DFT-r2SCAN gives Cu2LiAsS4 (I-42m, No. 121) a volume of 18.8 Å^3/atom.